According to DFT-PBEsol, Na3LiS4 (P-6m2) has a lowest optical phonon at the zone centre (negative if imaginary) of -48.33 cm⁻¹.
According to DFT-PBE, Cu2Se (Cmcm) has a density of states within about 0.4 eV of the Fermi level of 0.078 states/eV per atom.